Computed values

r2SCAN run on Mg4Pt5Sn6 (space group Cm) finished: average DOS within approximately ±0.4 eV of the Fermi level = 0.382 states/eV per atom
HSE12s run on Al2C4Ta5W (space group P-3m1), neutral W vacancy defect (VW), supercell size: 48 atoms finished: average DOS within approximately ±0.4 eV of the Fermi level = 0.208 states/eV per atom
r2SCAN run on Al12CoFe (space group Amm2), neutral Al vacancy defect (VAl) (next to 10 Al and 1 Co), supercell size: 28 atoms finished: average DOS within approximately ±0.4 eV of the Fermi level = 0.312 states/eV per atom
HSE06 run on Sn6GeSi5 (space group Pm), Al substituting for Sn (site 3 of 6), 1 in 12 finished: average DOS within approximately ±0.4 eV of the Fermi level = 0.122 states/eV per atom
PBEsol run on Al9Mo2Ni (space group P1), neutral Al vacancy defect (VAl) (site 5 of 5), supercell size: 36 atoms (remark: doubtful: the average over energy may be far from the value at the Fermi level itself, and can even change the other way) finished: average DOS within approximately ±0.4 eV of the Fermi level = 0.566 states/eV per atom
PBEsol run on Cr2Ti2WC5 (space group R-3m), Mo substituting for W, 1 in 4 finished: average DOS within approximately ±0.4 eV of the Fermi level = 0.513 states/eV per atom, spin polarization P close to the Fermi level = 19.76 %, net spin magnetic moment per cell = 8.484 Bohr magnetons, highest spin magnetic moment among all atomic sites = 1.077 Bohr magnetons
HSE06 run on TiNbW2N4 (space group Amm2), neutral N interstitial, 24-atom cell finished: average DOS within approximately ±0.4 eV of the Fermi level = 0.158 states/eV per atom
r2SCAN run on GeLa8S3Se4 (space group R-3m), Br substitutional on Se (BrSe) (site 2 of 2), with 12.5% bromine finished: average DOS within approximately ±0.4 eV of the Fermi level = 0.486 states/eV per atom
HSE12 run on CS3Sc4 (space group I4/mmm), Cl substitutional on S (ClS) (site 2 of 2), 1 of 12 replaced finished: average DOS within approximately ±0.4 eV of the Fermi level = 0.272 states/eV per atom
PBEsol run on AlAu2Sr2 (space group C2/m), neutral Al-on-Au antisite (AlAu) (9-fold site), supercell size: 30 atoms finished: average DOS within approximately ±0.4 eV of the Fermi level = 0.634 states/eV per atom
vdW-DF2 run on In4La3Y (space group P4/mmm), Cd substitutional on In (CdIn) (8-fold site), 1 of 16 replaced finished: average DOS within approximately ±0.4 eV of the Fermi level = 0.829 states/eV per atom
PBEsol run on Zr2Zn3Sn3 (space group Pmmm) finished: average DOS within approximately ±0.4 eV of the Fermi level = 0.464 states/eV per atom